## bare Mo(110), surface Mo atom (bonded to H and 10 Mo; level with the adsorbate-free surface's top heavy atom; one of 4 alike) beside the adsorbed product of the step SiH3* → SiH2* + H* (earlier: SiH4 dissociates at its bond to H), coverage 0.89 per nm²
RPBE ΔSCF on r²SCAN+rVV10 geometries results
remark: its lab check passed, but had no case like this; the product may have lower forms
Fermi-referenced Mo 3d5/2 XPS binding energy calibrated to a single measured peak: 227.71 eV
Mo 3d5/2 binding energy shift relative to the substrate peak: -0.18 eV